Simulation summary

| formula | space group | case | theory | remark | result |
|---|---|---|---|---|---|
| Al6Cu3Ir | P3m1 | - | DFT-PBEsol | - | density of states within about 0.2 eV of the Fermi level 0.181 states/eV per atom; shear modulus (Hill average) 81.12 GPa; Young's modulus (Hill average) 200.8 GPa; elastic constant C11 231.2 GPa; elastic constant C12 88.20 GPa; elastic constant C13 49.99 GPa |
| Ta2Ru3 | I4/mmm | (110) surface, 4.5 Å film | DFT (LDA) | doubtful | density of states within about 0.2 eV of the Fermi level 0.856 states/eV per atom |